DFT results

compound & space group & system & method & remark & substitutional energy [eV] \\
\hline
rhombohedral CaYB$_2$O$_6$ & R$\bar{3}$ & Al atom occupying a B lattice site, 1/8 substitution & SCAN & doubtful: it includes the strain energy of another functional's geometry & -0.28 \\